optB86b-vdW predicts that neutral antisite As on the Sb sublattice (site 1 of 4) in monoclinic ordered AlAs0.375Sb0.625 [Pm, no. 6] (64-atom cell, from the pure elements) (remark: doubtful: it includes the strain energy of another functional's geometry) has a ΔEf of -0.7 eV.
PET-OMat-S (machine-learned potential) predicts that a neutral Sb monovacancy (site 2 of 2) in tetragonal BiSb5Sr8 [I-4, no. 82] (28-atom cell, from the pure elements) has a ΔEf of 0.7 eV.
PBEsol+D3 predicts that a neutral As monovacancy (site 2 of 4) in tetragonal As7Ga6In [I-4m2, no. 119] (28-atom cell, from the pure elements) (remark: doubtful: it includes the strain energy of another functional's geometry) has a ΔEf of 3.1 eV.
LDA gives neutral Cu at an interstitial site in tetragonal AgCl2Cs [P4/nmm, no. 129] (32-atom cell, from the pure elements) (remark: doubtful: it includes the strain energy of another functional's geometry) a ΔEf of 2.6 eV.
r2SCAN gives neutral He at an interstitial site in monoclinic Cr5CsS8 [C2/m, no. 12] (28-atom cell, from the pure elements) (remark: not the ground state) a ΔEf of 0.6 eV.
HSE06 predicts that neutral N at an interstitial site in tetragonal MoNb14Ta [P4/mmm, no. 123] (32-atom cell, from the pure elements) (remark: doubtful: it includes the strain energy of another functional's geometry) has a ΔEf of -3.1 eV.
r2SCAN+rVV10 predicts that a neutral Ta vacancy in TaGe2 [P3212] (27-atom cell, Ge-rich) (remark: doubtful: it includes the strain energy of another functional's geometry) has a ΔEf of 1.8 eV.
r2SCAN+D3(BJ)-ATM predicts that a neutral P monovacancy (site 5 of 5) in rhombohedral As2Ga6InP5 [R3m, no. 160] (42-atom cell, from the pure elements) has a ΔEf of 4.0 eV.
BEEF-vdW predicts that a neutral Rh monovacancy (11-fold site) in triclinic Ga2Mg5Rh4 [P-1, no. 2] (33-atom cell, from the pure elements) (remark: doubtful: it includes the strain energy of another functional's geometry) has a ΔEf of 1.9 eV.
PBEsol gives a neutral Y vacancy in Y2ZrO5 [C2/c] (32-atom cell, from the pure elements) a ΔEf of 13.2 eV.
r2SCAN+D3(BJ)-ATM predicts that a neutral Zr vacancy (17-fold site) in Zr5Ge3O [P63/mcm] (36-atom cell, from the pure elements) has a ΔEf of 2.8 eV.
optB88-vdW predicts that neutral interstitial Te in B2 BaTe (32-atom cell, Ba-rich) has a ΔEf of 4.0 eV.